Simulation summary

formula  space group  system  functional  remark  result
CaF2  Fm-3m  Ca-site vanadium  r²SCAN with HSE06 band edges  this method missed its lab check on levels  zero phonon line (hole capture at charge 0) 5.63 eV; relaxation energy (hole capture at charge 0) 2.07 eV; mean phonon energy (hole capture at charge 0) 42 meV; lower bound on the Huang Rhys factor (hole capture at charge 0) 48.8; classical barrier to nonradiative capture (hole capture at charge 0) 1.53 eV; emission width at 300 K (hole capture at charge 0) 0.85 eV
ceria (CeO2)  -  Ce-site Na  r²SCAN with HSE06 band edges  -  zero phonon line (electron capture at charge 0) 2.19 eV; relaxation energy (electron capture at charge 0) 0.80 eV; mean phonon energy (electron capture at charge 0) 83 meV; lower bound on the Huang Rhys factor (electron capture at charge 0) 9.6; classical barrier to nonradiative capture (electron capture at charge 0) 0.61 eV; emission width at 300 K (electron capture at charge 0) 0.63 eV
h-BN  -  Na in an interstitial position  HSE06  a lower state may be missing; this method missed its lab check on levels  zero phonon line (hole capture at charge 0) 5.26 eV; relaxation energy (hole capture at charge 0) 0.76 eV; mean phonon energy (hole capture at charge 0) 102 meV; lower bound on the Huang Rhys factor (hole capture at charge 0) 7.4; classical barrier to nonradiative capture (hole capture at charge 0) 6.69 eV; emission peak if radiative (hole capture at charge 0) 4.50 eV
rhombohedral YOF  R-3m  interstitial Ta  HSE06  a lower state may be missing; this method missed its lab check on levels  zero phonon line (hole capture at charge +2) 3.68 eV; relaxation energy (hole capture at charge +2) 0.79 eV; mean phonon energy (hole capture at charge +2) 61 meV; lower bound on the Huang Rhys factor (hole capture at charge +2) 13.0; classical barrier to nonradiative capture (hole capture at charge +2) 2.63 eV; emission peak if radiative (hole capture at charge +2) 2.89 eV
α-GeSe  -  Ge-site Zr  r²SCAN+rVV10 with HSE06 band edges  -  zero phonon line (electron capture at charge +2) 0.76 eV; relaxation energy (electron capture at charge +2) 0.42 eV; mean phonon energy (electron capture at charge +2) 8 meV; lower bound on the Huang Rhys factor (electron capture at charge +2) 50.3; classical barrier to nonradiative capture (electron capture at charge +2) 0.07 eV
HfZrO4  P-1  Zr-site Cu, alloy with an ordered atomic arrangement  r²SCAN with HSE06 band edges  this method missed its lab check on levels  zero phonon line (electron capture at charge -1) 3.49 eV; relaxation energy (electron capture at charge -1) 0.99 eV; mean phonon energy (electron capture at charge -1) 49 meV; classical barrier to nonradiative capture (electron capture at charge -1) 1.57 eV; emission width at 300 K (electron capture at charge -1) 0.60 eV
B-Nb2O5  -  Zn in an interstitial position  HSE06  a lower state may be missing; this method missed its lab check on levels  zero phonon line (hole capture at charge +1) 3.81 eV; relaxation energy (hole capture at charge +1) 0.74 eV; mean phonon energy (hole capture at charge +1) 89 meV; lower bound on the Huang Rhys factor (hole capture at charge +1) 8.3; classical barrier to nonradiative capture (hole capture at charge +1) 3.21 eV; emission peak if radiative (hole capture at charge +1) 3.08 eV
β-Si3N4  P6_3/m  Mn in an interstitial position  DD-RSH-CAM  a lower state may be missing; this method missed its lab check on levels  zero phonon line (hole capture at charge +1) 4.33 eV; relaxation energy (hole capture at charge +1) 0.65 eV; mean phonon energy (hole capture at charge +1) 93 meV; lower bound on the Huang Rhys factor (hole capture at charge +1) 7.0; classical barrier to nonradiative capture (hole capture at charge +1) 5.22 eV; emission peak if radiative (hole capture at charge +1) 3.68 eV